{"compound": "monoclinic In2Au3Ag2", "space_group": "C2/m, No. 12", "method": "r2SCAN", "number of 4d electrons per silver atom in filled states": 9.8, "DOS-weighted average of E − E_F over occupied Ag 4d states [eV]": -4.83, "number of 5d electrons per gold atom in filled states": 9.7, "DOS-weighted average of E − E_F over occupied Au 5d states [eV]": -4.75, "number of 5s electrons per indium atom in filled states": 1.4, "DOS-weighted average of E − E_F over occupied In 5s states [eV]": -5.71}
{"compound": "monoclinic Ir5Rh2La12", "space_group": "C2/m, No. 12", "method": "r2SCAN", "number of 5d electrons per lanthanum atom in filled states": 2.1, "DOS-weighted average of E − E_F over occupied La 5d states [eV]": -2.11, "number of 4f electrons per lanthanum atom in filled states": 0.2, "DOS-weighted average of E − E_F over occupied La 4f states [eV]": -2.17, "number of 4d electrons per rhodium atom in filled states": 8.3, "DOS-weighted average of E − E_F over occupied Rh 4d states [eV]": -2.64}
{"compound": "monoclinic La6Ge2BiSe3", "space_group": "C2/m, No. 12", "method": "r2SCAN+rVV10", "number of 5d electrons per lanthanum atom in filled states": 2.0, "number of 4f electrons per lanthanum atom in filled states": 0.2, "DOS-weighted average of E − E_F over occupied La 4f states [eV]": -1.82, "number of 4s electrons per germanium atom in filled states": 1.4, "DOS-weighted average of E − E_F over occupied Ge 4s states [eV]": -7.49, "number of 4p electrons per germanium atom in filled states": 3.0}
{"compound": "rhombohedral Ni3Na2Cl8", "space_group": "R-3m, No. 166", "method": "r2SCAN+U", "number of 3d electrons per nickel atom in filled states": 8.3, "normalized first moment of the occupied Ni 3d projected density of states about the VBM [eV]": -2.95, "number of 3p electrons per chlorine atom in filled states": 5.6, "normalized first moment of the occupied Cl 3p projected density of states about the VBM [eV]": -1.81}
{"compound": "monoclinic AgCs5O", "space_group": "C2/c, No. 15", "method": "r2SCAN", "number of 5p electrons per cesium atom in filled states": 6.0, "DOS-weighted average of E − E_F over occupied Cs 5p states [eV]": -10.63, "number of 4d electrons per silver atom in filled states": 10, "DOS-weighted average of E − E_F over occupied Ag 4d states [eV]": -4.47, "number of 2p electrons per oxygen atom in filled states": 5.4, "DOS-weighted average of E − E_F over occupied O 2p states [eV]": -1.83}
{"compound": "orthorhombic Ga3Co2Zr", "space_group": "Cmcm, No. 63", "method": "r2SCAN", "number of 4p electrons per gallium atom in filled states": 2.3, "DOS-weighted average of E − E_F over occupied Ga 4p states [eV]": -3.89}
{"compound": "tetragonal AlCu4Y2Si3", "space_group": "P-4m2, No. 115", "method": "r2SCAN", "number of 4d electrons per yttrium atom in filled states": 2.3, "DOS-weighted average of E − E_F over occupied Y 4d states [eV]": -2.71, "number of 3d electrons per copper atom in filled states": 9.7, "DOS-weighted average of E − E_F over occupied Cu 3d states [eV]": -3.93, "number of 3p electrons per aluminum atom in filled states": 2.4, "DOS-weighted average of E − E_F over occupied Al 3p states [eV]": -3.87}
{"compound": "tetragonal Sn3InRh4Ca2", "space_group": "P-4m2, No. 115", "method": "r2SCAN", "number of 4d electrons per rhodium atom in filled states": 8.6, "DOS-weighted average of E − E_F over occupied Rh 4d states [eV]": -2.36, "number of 5s electrons per indium atom in filled states": 1.2, "DOS-weighted average of E − E_F over occupied In 5s states [eV]": -5.99, "number of 5p electrons per indium atom in filled states": 2.1, "DOS-weighted average of E − E_F over occupied In 5p states [eV]": -3.30}
{"compound": "K4NiBr6", "space_group": "R-3c", "method": "r2SCAN+U+rVV10", "number of 3p electrons per potassium atom in filled states": 6.0, "normalized first moment of the occupied K 3p projected density of states about the VBM [eV]": -11.99, "number of 3d electrons per nickel atom in filled states": 8.3, "normalized first moment of the occupied Ni 3d projected density of states about the VBM [eV]": -3.28, "number of 4p electrons per bromine atom in filled states": 5.7, "normalized first moment of the occupied Br 4p projected density of states about the VBM [eV]": -1.19}
{"compound": "tetragonal Sc5SbTe4", "space_group": "I4/m, No. 87", "method": "r2SCAN+rVV10", "number of 3d electrons per scandium atom in filled states": 2.0, "DOS-weighted average of E − E_F over occupied Sc 3d states [eV]": -2.82, "number of 5s electrons per antimony atom in filled states": 1.6, "DOS-weighted average of E − E_F over occupied Sb 5s states [eV]": -10.30, "number of 5p electrons per antimony atom in filled states": 4.1, "DOS-weighted average of E − E_F over occupied Sb 5p states [eV]": -3.29}
{"compound": "monoclinic Pb3I2O6Cl4", "space_group": "C2/c, No. 15", "method": "r2SCAN", "number of 3p electrons per chlorine atom in filled states": 5.5, "normalized first moment of the occupied Cl 3p projected density of states about the VBM [eV]": -1.30, "number of 2p electrons per oxygen atom in filled states": 4.9, "normalized first moment of the occupied O 2p projected density of states about the VBM [eV]": -2.49}
{"compound": "monoclinic TiCrAgS4", "space_group": "P2/m, No. 10", "method": "r2SCAN", "number of 4d electrons per silver atom in filled states": 9.8, "normalized first moment of the occupied Ag 4d projected density of states about the VBM [eV]": -3.69, "number of 3d electrons per chromium atom in filled states": 4.7, "normalized first moment of the occupied Cr 3d projected density of states about the VBM [eV]": -2.52, "number of 3d electrons per titanium atom in filled states": 2.6, "normalized first moment of the occupied Ti 3d projected density of states about the VBM [eV]": -3.44}
{"compound": "hexagonal SnGaHf4N2", "space_group": "P-6m2, No. 187", "method": "r2SCAN", "number of 5s electrons per tin atom in filled states": 1.3, "DOS-weighted average of E − E_F over occupied Sn 5s states [eV]": -8.27, "number of 5p electrons per tin atom in filled states": 2.7, "DOS-weighted average of E − E_F over occupied Sn 5p states [eV]": -4.00, "number of 2p electrons per nitrogen atom in filled states": 4.0, "DOS-weighted average of E − E_F over occupied N 2p states [eV]": -6.03}
{"compound": "tetragonal PtNi12Co3", "space_group": "P4/mmm, No. 123", "method": "r2SCAN", "number of 3d electrons per cobalt atom in filled states": 7.7, "DOS-weighted average of E − E_F over occupied Co 3d states [eV]": -3.15, "number of 3d electrons per nickel atom in filled states": 8.8, "DOS-weighted average of E − E_F over occupied Ni 3d states [eV]": -2.42, "number of 5d electrons per platinum atom in filled states": 9.1, "DOS-weighted average of E − E_F over occupied Pt 5d states [eV]": -4.01}
{"compound": "orthorhombic SnAuYSeS2", "space_group": "Cmcm, No. 63", "method": "r2SCAN+rVV10", "number of 4p electrons per selenium atom in filled states": 4.6, "normalized first moment of the occupied Se 4p projected density of states about the VBM [eV]": -3.28, "number of 3p electrons per sulfur atom in filled states": 4.8, "normalized first moment of the occupied S 3p projected density of states about the VBM [eV]": -3.05}
{"compound": "monoclinic CoLaCa", "space_group": "C2/m, No. 12", "method": "r2SCAN+rVV10", "number of 5d electrons per lanthanum atom in filled states": 2.6, "DOS-weighted average of E − E_F over occupied La 5d states [eV]": -1.34, "number of 4f electrons per lanthanum atom in filled states": 0.1, "DOS-weighted average of E − E_F over occupied La 4f states [eV]": -1.37, "number of 3d electrons per cobalt atom in filled states": 7.9, "DOS-weighted average of E − E_F over occupied Co 3d states [eV]": -2.20}
{"compound": "monoclinic Ga3Mg9La", "space_group": "C2/m, No. 12", "method": "r2SCAN", "number of 5d electrons per lanthanum atom in filled states": 3.0, "DOS-weighted average of E − E_F over occupied La 5d states [eV]": -1.57, "number of 4f electrons per lanthanum atom in filled states": 0.1, "DOS-weighted average of E − E_F over occupied La 4f states [eV]": -1.00, "number of 4s electrons per gallium atom in filled states": 1.5, "DOS-weighted average of E − E_F over occupied Ga 4s states [eV]": -6.36}
{"compound": "Rb2KZnCl5", "space_group": "I4/mcm", "method": "r2SCAN+rVV10", "number of 3p electrons per chlorine atom in filled states": 5.7, "normalized first moment of the occupied Cl 3p projected density of states about the VBM [eV]": -1.33}
{"compound": "monoclinic BiLuO4", "space_group": "C2/c, No. 15", "method": "r2SCAN", "number of 5d electrons per lutetium atom in filled states": 1.1, "normalized first moment of the occupied Lu 5d projected density of states about the VBM [eV]": -2.69, "number of 4f electrons per lutetium atom in filled states": 14, "normalized first moment of the occupied Lu 4f projected density of states about the VBM [eV]": -1.68, "number of 6s electrons per bismuth atom in filled states": 1.0, "normalized first moment of the occupied Bi 6s projected density of states about the VBM [eV]": -8.72}
{"compound": "tetragonal Ga2AuPdSr", "space_group": "P4/nmm, No. 129", "method": "r2SCAN", "number of 4d electrons per palladium atom in filled states": 9.4, "DOS-weighted average of E − E_F over occupied Pd 4d states [eV]": -3.35, "number of 5d electrons per gold atom in filled states": 9.6, "DOS-weighted average of E − E_F over occupied Au 5d states [eV]": -5.15, "number of 4s electrons per gallium atom in filled states": 1.4, "DOS-weighted average of E − E_F over occupied Ga 4s states [eV]": -6.36}
{"compound": "triclinic TiMn7Ca7SrO21", "space_group": "P1, No. 1", "method": "r2SCAN+U", "number of 3d electrons per manganese atom in filled states": 4.9, "DOS-weighted average of E − E_F over occupied Mn 3d states [eV]": -4.36, "number of 3d electrons per titanium atom in filled states": 2.1, "DOS-weighted average of E − E_F over occupied Ti 3d states [eV]": -4.41, "number of 2p electrons per oxygen atom in filled states": 5.2, "DOS-weighted average of E − E_F over occupied O 2p states [eV]": -3.58}
{"compound": "monoclinic Ti4BiS8", "space_group": "C2, No. 5", "method": "r2SCAN", "number of 6s electrons per bismuth atom in filled states": 1.9, "normalized first moment of the occupied Bi 6s projected density of states about the VBM [eV]": -11.37, "number of 6p electrons per bismuth atom in filled states": 2.0, "number of 3d electrons per titanium atom in filled states": 2.7, "normalized first moment of the occupied Ti 3d projected density of states about the VBM [eV]": -3.06, "number of 3p electrons per sulfur atom in filled states": 4.7}
{"compound": "CaZnGe2N4", "space_group": "I-4", "method": "r2SCAN", "number of 3d electrons per zinc atom in filled states": 10, "normalized first moment of the occupied Zn 3d projected density of states about the VBM [eV]": -5.57, "number of 4s electrons per germanium atom in filled states": 1.0, "normalized first moment of the occupied Ge 4s projected density of states about the VBM [eV]": -10.38, "number of 4p electrons per germanium atom in filled states": 1.2, "normalized first moment of the occupied Ge 4p projected density of states about the VBM [eV]": -3.94}
{"compound": "orthorhombic Cu6HfY", "space_group": "Pmm2, No. 25", "method": "r2SCAN", "number of 4d electrons per yttrium atom in filled states": 2.4, "DOS-weighted average of E − E_F over occupied Y 4d states [eV]": -2.51, "number of 5d electrons per hafnium atom in filled states": 3.4, "DOS-weighted average of E − E_F over occupied Hf 5d states [eV]": -2.55, "number of 3d electrons per copper atom in filled states": 9.7, "DOS-weighted average of E − E_F over occupied Cu 3d states [eV]": -3.25}